First-principles data

Task: estimate the DFT (PBEsol) result for Na2MnSnI6 (R3).
Answer: highest spin moment of any atom 4.448 Bohr magnetons

Q: What does DFT (PBEsol) give for HfZrTi2N4 (Pmmm)?
A: The density of states N(E) averaged over approximately EF ± 0.2 eV is 0.398 states/eV per atom, the Hill-averaged shear modulus GH is 178.4 GPa, the isotropic Young's modulus in the Voigt–Reuss–Hill (VRH) scheme is 441.5 GPa, the Poisson's ratio from the Hill-averaged bulk and shear moduli is 0.237, the longitudinal sound velocity vl (polycrystalline) is 7.918 km/s and the transverse acoustic velocity vT in polycrystalline form is 4.646 km/s.

Q: What does evGW@r2SCAN give for monoclinic TiSe2Br2 (C2/m)?
A: The calculated direct band gap is 2.514 eV.

Task: estimate the r2SCAN+D3(BJ) result for cubic AlTe (F-43m).
Answer: formation enthalpy 0.15 eV per atom

Task: estimate the DFT (PBEsol) result for LaYTe2N6 (Amm2).
Answer: formation enthalpy -0.01 eV per atom

Q: What does PET-OMAD-S+D3(BJ) (machine-learned potential) give for HBr phase III (at 1 GPa)?
A: The frequency of the lowest Γ-point optical mode (negative values denote imaginary frequencies) is 47.49 cm-1.

Task: estimate the hybrid DFT (HSE06) result for hexagonal NbS (P-6m2) (-2% biaxial strain in the (10-10) plane).
Answer: frequency of the lowest Γ-point optical mode (negative values denote imaginary frequencies) 390.9 cm-1

Q: What does r2SCAN+D3(BJ) give for monoclinic ordered SbSe1.5S0.5 (Cm)?
A: The avg. NN distance (Se) is 2.442 angstrom and the avg. NN distance (S) is 2.447 angstrom.